Computed values

trigonal InAl7N8 (No. 156), -2% biaxial strain in the (10-10) plane by MACE-MPA-0+D3(BJ) (machine-learned potential) => ΔE vs. the undeformed cell 9.707 meV per atom, mean in-plane stress σ_∥ (positive = tensile) -7.371 GPa
orthorhombic GeSi2O6 (No. 21), +0.5% uniaxial strain along [001] by rigid-ion Morse (force field) => ΔE vs. the undeformed cell 0.100 meV per atom, uniaxial normal stress (compression negative) 0.439 GPa
trigonal WTi3Se5TeS2 (No. 156), +4.5% shear strain between [1-100] and [0001] by r2SCAN+rVV10 (remark: doubtful: it includes the strain energy of another functional's geometry) => ΔE vs. the undeformed cell 0.734 meV per atom
RuCo3Si4 (R3), +1% biaxial strain in the (0001) plane by MACE-MPA-0 (machine-learned potential) => ΔE vs. the undeformed cell 2.816 meV per atom, mean in-plane stress σ_∥ (positive = tensile) 3.884 GPa
24R-SiC (No. 160), -1.5% biaxial strain in the (0001) plane by PET-MAD-S 1.6+D3(BJ) (machine-learned potential) => ΔE vs. the undeformed cell 8.288 meV per atom, mean in-plane stress σ_∥ (positive = tensile) -8.907 GPa
orthorhombic Ta2NbN3 (No. 44), +2.4% uniaxial strain along [001] by PET-OMat-S (machine-learned potential) => ΔE vs. the undeformed cell 10.88 meV per atom, uniaxial normal stress (compression negative) 12.79 GPa
anatase (TiO2), +3% biaxial strain in the (001) plane, other dimensions held by PET-MAD-S 1.6 (machine-learned potential) => ΔE vs. the undeformed cell 27.77 meV per atom, mean in-plane stress σ_∥ (positive = tensile) 12.05 GPa
rhombohedral B2O3 (No. 167), +3% biaxial strain in the (0001) plane, other dimensions held by r2SCAN+rVV10 => ΔE vs. the undeformed cell 17.54 meV per atom, mean in-plane stress σ_∥ (positive = tensile) 9.751 GPa
orthorhombic Ti3MoSi4 (No. 47), -1.5% biaxial strain in the (010) plane by r2SCAN meta-GGA (remark: doubtful) => ΔE vs. the undeformed cell 6.551 meV per atom
Ge2STe (Cm), -1.5% biaxial strain in the (100) plane by DFT-LDA => ΔE vs. the undeformed cell 3.603 meV per atom, mean in-plane stress σ_∥ (positive = tensile) -1.706 GPa
rhombohedral CdSnO3, -1.5% biaxial strain in the (0001) plane, other dimensions held by PBEsol+D3 => ΔE vs. the undeformed cell 7.648 meV per atom, mean in-plane stress σ_∥ (positive = tensile) -6.546 GPa
Ag2PbAsI (P3m1), +1.5% biaxial strain in the (0001) plane by DFT (PBE) => ΔE vs. the undeformed cell 2.222 meV per atom, mean in-plane stress σ_∥ (positive = tensile) 0.838 GPa
vacancy-ordered double perovskite Cs2TeCl6, -1% biaxial strain in the (001) plane by CHGNet 0.3.0 (machine-learned potential) => ΔE vs. the undeformed cell 0.234 meV per atom, mean in-plane stress σ_∥ (positive = tensile) -0.111 GPa
orthorhombic AlB7N8 (No. 35), -3% uniaxial strain along [001], other dimensions held by GFN1-xTB (tight binding) => ΔE vs. the undeformed cell 20.03 meV per atom, uniaxial normal stress (compression negative) -21.55 GPa
rhombohedral Au2In3Sb (No. 160), -2.25% biaxial strain in the (0001) plane by PET-OMAD-S (machine-learned potential) => ΔE vs. the undeformed cell 4.999 meV per atom, mean in-plane stress σ_∥ (positive = tensile) -1.560 GPa
orthorhombic MnInAl (No. 69), -1.6% biaxial strain in the (010) plane by PET-OMat-S (machine-learned potential) => ΔE vs. the undeformed cell 6.495 meV per atom, mean in-plane stress σ_∥ (positive = tensile) -3.402 GPa
orthorhombic NbW3Se8 (No. 25), -3% biaxial strain in the (010) plane, other dimensions held by PBE+D3(BJ) => ΔE vs. the undeformed cell 28.19 meV per atom, mean in-plane stress σ_∥ (positive = tensile) -7.852 GPa
Cd2ZnS3 (I-4m2), -1.5% biaxial strain in the (001) plane by AM05 => ΔE vs. the undeformed cell 2.111 meV per atom, mean in-plane stress σ_∥ (positive = tensile) -0.959 GPa
tetragonal RhAuPb4 (No. 97), +2% biaxial strain in the (001) plane by PET-OMat-S (machine-learned potential) => ΔE vs. the undeformed cell 4.891 meV per atom, mean in-plane stress σ_∥ (positive = tensile) 1.551 GPa
PdNi (P-6m2), +2.25% biaxial strain in the (10-10) plane by SevenNet-l3i5 (machine-learned potential) => ΔE vs. the undeformed cell 10.08 meV per atom, mean in-plane stress σ_∥ (positive = tensile) 5.222 GPa
rhombohedral InGa2AlSb4 (No. 160), -1% uniaxial strain along [11-20] by DFT-LDA => ΔE vs. the undeformed cell 0.701 meV per atom, uniaxial normal stress (compression negative) -0.783 GPa
trigonal TiMo3Al2C2 (No. 156), +2% uniaxial strain along [0001], other dimensions held by DFT (PBEsol) => ΔE vs. the undeformed cell 5.144 meV per atom, uniaxial normal stress (compression negative) 6.405 GPa
trigonal Cu2ZnSnO4 (No. 164), +1.5% biaxial strain in the (0001) plane by SevenNet-0 (machine-learned potential) => ΔE vs. the undeformed cell 2.374 meV per atom, mean in-plane stress σ_∥ (positive = tensile) 1.844 GPa
trigonal GeTi3O8 (No. 149), -4.5% uniaxial strain along [0001] by PET-OMat-S+D3(BJ) (machine-learned potential) => ΔE vs. the undeformed cell 9.713 meV per atom, uniaxial normal stress (compression negative) -2.946 GPa
hexagonal HgS (No. 186), +3.38% shear strain between [11-20] and [1-100] by LAK => ΔE vs. the undeformed cell 1.177 meV per atom, shear stress σ_s 0.465 GPa
monoclinic Co2Au2In3Al3 (No. 6), +2.4% biaxial strain in the (001) plane by MACE-MPA-0 (machine-learned potential) => ΔE vs. the undeformed cell 10.13 meV per atom, mean in-plane stress σ_∥ (positive = tensile) 3.687 GPa
trigonal Sn2SSe3 (No. 156), -2.25% biaxial strain in the (0001) plane, other dimensions held by PET-OMat-S+D3(BJ) (machine-learned potential) => ΔE vs. the undeformed cell 11.46 meV per atom, mean in-plane stress σ_∥ (positive = tensile) -3.447 GPa
trigonal InGaAlP3 (No. 156), -0.75% uniaxial strain along [1-100] by PET-OMAD-S (machine-learned potential) => ΔE vs. the undeformed cell 0.390 meV per atom, uniaxial normal stress (compression negative) -0.745 GPa
hexagonal La2SSe2 (No. 187), -1% biaxial strain in the (10-10) plane by DFT-LDA => ΔE vs. the undeformed cell 1.548 meV per atom, mean in-plane stress σ_∥ (positive = tensile) -0.703 GPa
orthorhombic Pb2TiVS6 (No. 25), +1.6% biaxial strain in the (001) plane, other dimensions held by PET-OMat-S (machine-learned potential) (remark: doubtful: it relaxed to a cell whose proportions differ from the given one's by over 8%) => ΔE vs. the undeformed cell 3.840 meV per atom, mean in-plane stress σ_∥ (positive = tensile) 1.508 GPa
tetragonal ZrTiO4 (No. 119), -1.2% uniaxial strain along [110] by DFT (PBEsol) => ΔE vs. the undeformed cell 0.792 meV per atom, uniaxial normal stress (compression negative) -1.587 GPa
tetragonal Sc2AlN3 (No. 139), +2% uniaxial strain along [110] by r2SCAN meta-GGA => ΔE vs. the undeformed cell 4.087 meV per atom, uniaxial normal stress (compression negative) 6.064 GPa